Simulation summary

## Ni3Pd2, (100) slab, ~7 Å slab cut parallel to the {211} planes of the cubic parent structure
WC results
D(E) averaged from about 0.2 eV below to about 0.2 eV above EF: 1.648 states/eV per atom
spin polarization P close to the Fermi level: -78.59 %
max. atomic spin moment ms: 0.857 μ_B

## K2S (space group Fm-3m), (111) surface, 4.2 Å film
HSE06@PBE results
calculated lowest direct bandgap: 2.895 eV

## MoPt2-type Ni2V, with -0.5% equibiaxial strain applied parallel to (100)
WC results
D(E) averaged from about 0.4 eV below to about 0.4 eV above EF: 0.857 states/eV per atom

## AlAg2Mg (space group Fm-3m), Pd dopant on an Ag site, 1 in every 16 substituted
r2SCAN meta-GGA results
D(E) averaged from about 0.4 eV below to about 0.4 eV above EF: 0.220 states/eV per atom